NaCuBrI (space group #156) by r2SCAN+D4 (remark: doubtful: it includes the strain energy of another functional's geometry) → formation energy -1.04 eV/atom